DFT results

MgZrN2 (space group R-3m) | DFT-r2SCAN | softest optical mode frequency at q = 0 (negative if unstable) 164.8 cm⁻¹ | lattice thermal conductivity at 300 K, averaged over x, y and z 16.57 W/(m·K) | κ_lat ⊥ c at 300 K 19.01 W/(m·K) | lattice contribution to the c-axis thermal conductivity at 300 K 11.71 W/(m·K) | isotopically pure lattice thermal conductivity κ_pure at 300 K, averaged over x, y and z 17.15 W/(m·K)
GaIn2Na3O6 (space group P-31m, No. 162), +2% strain along the [0001] axis, no transverse cell relaxation | GW (G0W0 from r²SCAN) | theoretical E_gap 3.95 eV
hexagonal VSi2 | DFT-HSE06 | softest optical mode frequency at q = 0 (negative if unstable) 167.0 cm⁻¹
TaAgGe2 (space group P4/nmm) | DFT-HSE06 | theoretical E_gap 0.00 eV
delta-GaSe, -2% [1-100] uniaxial strain | rVV10 | strain energy 2.569 meV atom⁻¹ | σ_uniaxial (tensile > 0) -1.614 GPa
ordered Ga0.75Al0.25P0.5As0.5 (space group R3m, No. 160) | DFT-r2SCAN (remark: without LO-TO splitting) | highest Γ-point phonon frequency 441 cm⁻¹
CuInO2 (space group Pna21) | DFT-PBEsol | softest optical mode frequency at q = 0 (negative if unstable) -25.06 cm⁻¹
TlSiS3 (space group P-31m, No. 162), +0.5% (0001) biaxial strain | PET-OMAD-S+D3(BJ) (machine-learned potential) (remark: without LO-TO splitting) | highest Γ-point phonon frequency 538 cm⁻¹